Calculations on La3ZnO4 [P-43m] with r²SCAN (remark: doubtful: the cell and its end members may not have kept one structure) yield a ΔE_mix vs. F-43m ZnO and F-43m LaO of -124.5 meV atom⁻¹.